WTi₃O₈ (Immm) ((001)-plane biaxial strain: -1.2%) was studied in GGA-PBEsol (remark: doubtful: the average over energy may be far from the value at the Fermi level itself, and can even change the other way), where its density of states within about 0.4 eV of the Fermi level equals 0.498 states/eV per atom.
Within HSE, Mo₂N (P4₂/mnm) (with the lattice vectors of V₂N) is found to have a computed band gap of 0.0 eV. In the lab, unstrained Mo2N (phase not stated) shows a band gap of 0 eV (a metal, no gap).